Simulation summary

ScAlN2 in C2/m, No. 12
functional: PET-OMat-S (machine-learned potential)
atomic volume: 10.1 Å³ per atom